- SrCaNb2O6 (I-42m), (100) surface, 8.4 Å film: HSE06 computed E_gap 0.00 eV
- Ca2Hf3O8 (C2/m): PBEsol polycrystalline shear modulus in the Voigt-Reuss-Hill approximation 54.89 GPa, VRH-averaged elastic modulus E 143.4 GPa, Poisson's ratio from the Hill-averaged bulk and shear moduli 0.306, longitudinal acoustic velocity (polycrystalline average) 5.360 km s⁻¹, S-wave velocity of the polycrystalline material 2.835 km s⁻¹